Simulation summary

UPt2In in I4/mmm, +2% isotropic strain within the (001) plane
functional: DFT-HSE06
calculated band gap: 0.00 eV